Calculations on the reaction O-Fe(acac)2* + H2O → O-Fe(OH)(acac)* + Hacac (co-reactant's ligand exchange; following O-H* + Fe(acac)3 → O-Fe(acac)2* + Hacac; the grafted Fe is bonded to one O of the surface) on α-cristobalite SiO2(101) with 4.9 single silanols per nm² (1.63 nm² cell) with transition-state theory on r2SCAN+rVV10 (remark: this method missed its lab check on barriers; a higher saddle may lie on the way; a lower path may exist; the products lie above the transition state) yield a log10(rate/s⁻¹) per free site from the gas at 1 Torr, 100 °C of 0.7, a log10(rate/s⁻¹) per free site from the gas at 1 Torr, 200 °C of 0.8, a log10(rate/s⁻¹) per free site from the gas at 1 Torr, 300 °C of 0.9, a log10(rate/s⁻¹) per free site from the gas at 1 Torr, 400 °C of 0.9, a log₁₀ of the first-order rate constant for reaction from the adsorbed state, in s⁻¹, at 100 °C of 1.3 and a log₁₀ of the first-order rate constant for reaction from the adsorbed state, in s⁻¹, at 200 °C of 3.6.
With transition-state theory on ωB97M-V//r2SCAN+rVV10 with a CCSD(T) cluster correction, we obtain for the reaction SiH4(g) + Cl* → SiH3* + HCl(g) (exchange with a surface group; the two bonds swap partners) at a surface Ge atom on chlorine-covered germanium (110) surface (1.36 nm² supercell) (remark: not checked against measurements; includes the strain of a crowded layer) a log10(rate/s⁻¹) per free site from the gas at 1 Torr, 300 °C of -20.5, a log10(rate/s⁻¹) per free site from the gas at 1 Torr, 400 °C of -17.0, a log10(rate/s⁻¹) per free site from the gas at 1 Torr, 500 °C of -14.4, a log₁₀ of the first-order rate constant for reaction from the adsorbed state, in s⁻¹, at 300 °C of -13.9 and a log₁₀ of the first-order rate constant for reaction from the adsorbed state, in s⁻¹, at 400 °C of -10.3.
With transition-state theory on rev-vdW-DF2//r2SCAN+rVV10, we obtain for the etch step F2(g) → F (on the site's neighbour Si) + F (on the site's own Si), with the surface's Si-Si parted (the first reaction of F2 near the Si-Si back bond of (*Si)(*SiH)SiF2; once the site has reacted with 1 HF) on H-Si(110) surface with each top Si atom singly terminated (cell area 1.25 nm²) (remark: r2SCAN+rVV10 missed its lab check on barriers; another bond may react more easily; the saddle may be that of another motion) a log10(r/s⁻¹) for barrier crossing per vacant site from the gas at 1 Torr and 25 °C of 4.7, a log10(r/s⁻¹) for barrier crossing per vacant site from the gas at 1 Torr and 250 °C of 4.4 and a log10(r/s⁻¹) for barrier crossing per vacant site from the gas at 1 Torr and 600 °C of 4.4.